At the HSE06 ΔSCF on r²SCAN+rVV10 geometries level, a C atom (bonded to H and 2 C, and to Si of the surface; one of 2 alike) of intact adsorbed MgCp2 on pristine p(2×2)-reconstructed Si(100) with buckled dimers (adsorbed at an areal density of 0.85/nm²) (remark: not checked against measurements; partly dissociated, with a bond stretched by over 18%) shows a C 1s CLS (zero at C attached to H, 2 C and Mg in gas-phase Mg(Cp)2) of -0.08 eV.

At the HSE06 ΔSCF on r²SCAN+rVV10 geometries level, a C atom (bonded to H and 2 C; one of 5 alike) of intact adsorbed benzaldehyde on dried amorphous SiO2 surface with strained, exposed Si and a free OH density of 1.4 nm⁻² (adsorbed at an areal density of 0.69/nm²) (remark: not checked against measurements; one small patch, and a learned potential made the glass; the surface is metastable, as it has a lower form; at best metastable, as a reacted form is lower; less sure, as electrons probably drifted into a level that the hole pulls down) shows a core-level C 1s binding-energy shift (relative to C bonded to H and 2 C in gaseous benzaldehyde, 1.39 and 1.39 Å from its heavy neighbours) of 0.54 eV.

At the RPBE ΔSCF on r²SCAN+rVV10 geometries level, a C atom (bonded to H, 2 C and Hf; one of 5 alike) of intact adsorbed HfCp(NMe2)3 on clean Ru(0001) (adsorbed at an areal density of 0.99/nm²) (remark: not checked against measurements; the hole is probably overscreened in this small cell; a charge-transfer final state, so the main line may lie higher) shows a core-level C 1s binding-energy shift (relative to C bonded to H, 2 C and Hf in gaseous HfCp(NMe2)3, after adding the adsorbate-free surface's work function) of 0.15 eV.